Calculated properties

- InGaZnO4 (amorphous, low density, 4.75 g/cm³), Zn atom (bonded to 3 O; 3.03 Å from the defect) at an O vacancy holding one H (charge +1; as H on metal; the missing O was bonded to 3 In; nearest metals In at 2.2 Å, In at 2.2 Å, In at 3.0 Å, Zn at 3.2 Å and In at 3.7 Å): r2SCAN (remark: such values missed their lab check; a learned potential made the glass) quadrupole coupling C_Q of ⁶⁷Zn 53.6 MHz, field-gradient asymmetry η 0.31